First-principles data

The reaction Ti(OiPr)4 → Ti(OiPr)3* + OiPr* (dissociative adsorption) on bare p(2×2) reconstruction of Ge(100), dimers buckled (1.28 nm² slab cell) was studied in r²SCAN+rVV10, where its zero-point vibrational contribution to ΔE_ads in the pre-reaction state equals 0.01 eV and its ZPE correction to the reaction energy, separated reactants → product equals 0.02 eV. The etch step *AlCl + *OH + HF(g) → *AlCl-F + H2O(g) (HF turning OH into H2O) on chlorinated α-Al2O3(0001) (terminal Cl: 5.1 nm⁻², bridging OH: 5.1 nm⁻²) (periodic slab with a lateral area of 1.37 nm²) was studied in r²SCAN+rVV10, where its vibrational zero-point correction to ΔE_ads of the unreacted molecule equals 0.06 eV and its ZPE contribution to the overall reaction energy (reactants and products both separated) equals -0.02 eV.